Calculated properties

crystal  symmetry  system  method  result
Sr23SnW7MoO48  P-1  -  r2SCANh  magnetization M 0.00 μB per atom
AgIn(CO3)2  R-3  -  r2SCAN+rVV10  bulk modulus K 88 GPa
K2CaTaAs3  Pnma  -  a learned potential, on slabs that it relaxed and DFT didn't  Wulff-averaged surface energy from slabs optimized by a machine learning interatomic potential without DFT relaxation 0.37 J m-2; area fraction of the dominant facet family in the Wulff shape (MLIP-relaxed slabs, no DFT relaxation) 39 %; Wulff shape flatness (MLIP-relaxed slabs, no DFT relaxation) 1.7; equilibrium crystal shape (ECS) elongation from MLFF-relaxed slabs without DFT relaxation 1.74; sphericity of the equilibrium crystal shape from slabs relaxed with a machine-learning potential rather than DFT 0.82
Cu2AlBS4  I-4  -  r²SCAN  bulk modulus K 103 GPa
inverse Heusler Mn2CoSi  -  -  r²SCAN  crystal density 7.29 g/cc; energy relative to competing phases 72 meV/atom; cohesive energy 4.27 eV atom⁻¹; electronic density of states at the Fermi level N(EF) 0.45 per eV per atom
PtAs2  Pa-3  (100) surface  r²SCAN  VBM depth below vacuum 5.26 eV
AgAu3Sc4O8  Pmma  -  HSE  volume 13.8 Å3/atom
KRhSb  P4/nmm  -  r²SCAN  calculated band gap Eg 0.00 eV
K2HgSe  Fm-3m  -  r2SCANh  magnetization M 0.00 μB per atom
Li3Zn2FeO6  C2/m  -  r2SCAN+U  G 60 GPa; Young's modulus E 154 GPa
Y8C3OSe4  R-3m  -  r²SCAN  volume 19.7 Å3/atom
Ag16Cd8Ge7RuS32  P1  -  r2SCANh  formation enthalpy -0.46 eV atom⁻¹